Computed values

| compound | symmetry | method | electron effective mass [m_e] |
|---|---|---|---|
| C16H12FNO2S | P-1 | r²SCAN+rVV10 | 6.90 |
| PrP3O9·3H2O | P-6 | r2SCAN meta-GGA | 0.54 |